First-principles data

According to PET-OMAD-S (machine-learned potential), LaBi2GaBr3 (P4/mmm) (remark: doubtful: the cell and its end members may not have kept one structure) has an enthalpy of mixing ΔH_mix from the Pm-3m end members La3GaBr3 and Bi3GaBr3 of -9.953 meV/atom.